DFT results

Cu2In2Sn [P-3m1] by rSCAN (remark: doubtful: it includes the strain energy of another functional's geometry) => formation energy per atom 0.09 eV per atom
GaAl2BSb4 [Pm] by optPBE-vdW => formation energy per atom 0.03 eV per atom
Ta3Fe3Ni3Al2Ga [Imm2] by MS-PBEl (remark: doubtful: it includes the strain energy of another functional's geometry) => formation energy per atom -0.41 eV per atom
indium gallium aluminum nitride (In3Ga3Al2N8) [R3m] by r²SCAN => formation energy per atom -0.58 eV per atom
tungsten niobium boride (W2NbB2) [P4/mbm] by MS1 => formation energy per atom -0.29 eV per atom
ZnInGa [P4/nmm] by rev-vdW-DF2 => formation energy per atom 0.04 eV per atom
Mg2Sc3Cu intermetallic [P4/mmm] by MS-PBEl (remark: doubtful: it includes the strain energy of another functional's geometry) => formation energy per atom -0.11 eV per atom
TaNb3AsP3 [Pmm2] by r²SCAN => formation energy per atom -1.00 eV per atom
Al4AsBi3 [Pmm2] by SevenNet-l3i5 (machine-learned potential) => formation energy per atom -0.03 eV per atom
strontium lutetium silver fluoride (Sr2LuAgF8) [I4/mmm] by HSE => formation energy per atom -3.64 eV per atom
Ta3NbRh4In2 intermetallic [Amm2] by r2SCAN+rVV10 (remark: doubtful: it includes the strain energy of another functional's geometry) => formation energy per atom -0.45 eV per atom
In3AlN2As2 [Cm] by GGA-PBEsol => formation energy per atom -0.04 eV per atom
calcium ruthenium rhodium germanide (Ca2RuRhGe2) [P-4m2] by revTPSS => formation energy per atom -0.68 eV per atom
Rb2MnGeS4 [I-42m] by SevenNet-l3i5 (machine-learned potential) => formation energy per atom -0.82 eV per atom
Ge6SiC [P3m1] by optB88-vdW => formation energy per atom 0.35 eV per atom
sodium silver bromide (NaAgBr6) [R-3] by PET-MAD-S 1.6 (machine-learned potential) => formation energy per atom -0.49 eV per atom
MgPd2In intermetallic [Fm-3m] by PET-OMat-S (machine-learned potential) => formation energy per atom -0.66 eV per atom
Cs3AgAuCl2Br3 [I4mm] by optB88-vdW => formation energy per atom -1.41 eV per atom
Ag4Al3 intermetallic [Immm] by HSE => formation energy per atom -0.06 eV per atom
sodium lanthanum telluride (NaLaTe2) [R-3m] by r²SCAN => formation energy per atom -1.67 eV per atom
HfS2 [Pca21] by r²SCAN => formation energy per atom -1.69 eV per atom
CdSiF6 [R-3] by RPA@r2SCAN => formation energy per atom -3.00 eV per atom
V5Ru [Cmmm] by SG4 => formation energy per atom -0.23 eV per atom
Ga4N2AsSb [Pmm2] by vdW-DF => formation energy per atom -0.09 eV per atom